DFT results

Within r2SCAN+rVV10, Cl-covered InP(110) at a coverage of 12.2 Cl atoms/nm², starting from the clean surface (cell area 1.47 nm²) (remark: a rebuilt layer, which a real surface needn't reach; from a provisional projection) is found to have an initial-state average ICOHP of the back bonds to P left unbroken, for surface In that gains 1 added Cl neighbors of -4.35 eV and a ⟨ICOHP⟩ of intact In–P backbonds, after modification, surface In with 1 added Cl of -4.63 eV.